First-principles data

CsKTe3 (110) surface [Cmc21, #36], film 13.9 angstroms in thickness
functional: PBE
EA: 3.6 eV